Simulation summary

formula & system & theory & remark & E⊥ in the film (normal to the film plane, negative if opposing P) [MV/cm] \\
\hline
orthorhombic (Pca2_1) Hf0.5Zr0.5O2(001) ferroelectric capacitor with Mo(110) electrodes at zero bias & 8 cation planes thick, ordered alloy, bcc Mo strained to fit the film, abrupt single-domain model, polarization counted from cubic fluorite, with 1 O added for each outermost cation at its top interface, polarized away from the top interface & PBEsol on r²SCAN+rVV10 geometries & not checked against measurements & -2.6 \\